First-principles data

bare Ru(0001) versus AlN(0001), with NH2 on three in four of the top Al atoms and NH3 on the rest, initial uptake of dicarbonyl(cyclopentadienyl)(ethyl)ruthenium with no inhibitor, precursor at 10 Pa by transition-state theory on optB88-vdW//r²SCAN+rVV10 (no better than guessing on published processes) (remark: r2SCAN+rVV10 missed its lab check on sticking probabilities; first steps on ideal surfaces, not a film's selectivity; this approach missed its lab check on selectivity; uptake on AlN may be too low; uptake on Ru(0001) may be too high) → log10 of the uptake rate on Ru(0001) over that on AlN (150 °C) 20.7, log10 of the uptake rate on Ru(0001) over that on AlN (250 °C) 17.5, log10 of the uptake rate on Ru(0001) over that on AlN (350 °C) 15.3
reaction NiCl2(g) + 15/4 SiH3Cl(g) → NiSi2(s) + 1/2 SiCl4(g) + 5/4 SiHCl3(g) + 5 H2(g) by ωB97M-V with measured sublimation enthalpies and rev-vdW-DF2's formation energy of the solid (remark: this method missed its lab check) → reaction enthalpy at 298 K -4.39 eV